Crystal, Space group, Case, Functional, Surface energy [J/m2]
Co2Al5(100) surface, No. 12, 12.6 Å film, MACE-MPA-0 (machine-learned potential), 1.37